Compound	Symmetry	System	Functional	Result
AuCrS2	R3m	-	r2SCAN	ρ 7.18 g cm⁻³
Rb2SiS4	C2/m	-	r²SCAN+rVV10 shifted to the HSE06 gap	n_b(589 nm) 1.92; refractive index at 589 nm at 11° to the c axis 1.96; refractive index at 589 nm in a direction 21° from the a axis 2.23
Cs3NaHg2F8	P-3m1	-	r2SCAN	E_hull 85 meV per atom; E_coh 3.12 eV per atom; ρ 5.54 g cm⁻³; SOC-corrected formation energy -2.327 eV per atom
HfTi2Ir2In3	Amm2	193Ir Mössbauer spectroscopy	r2SCAN	Ir isomer shift relative to Ir metal 1.42 mm/s
NaBaInSe3	Cmcm	-	r²SCAN+rVV10	atomic volume 28.5 Å^3/atom
Zr5Al2Sb	I4/mcm	-	r2SCAN	absorption cross section per unit volume of a small sphere in water from 400 to 700 nm 16 μm²/μm³; absorption cross section per unit volume of a small sphere in water from 700 to 1350 nm 6.9 μm²/μm³
LaPt3Al2	Cmcm	-	r2SCAN	resistivity–mean free path product along the worst axis 23.7 ×10⁻¹⁶ Ω m²
Ra2Cu2PuS5	C2/m	-	r²SCAN+rVV10	net magnetic moment μ 0.40 μB per atom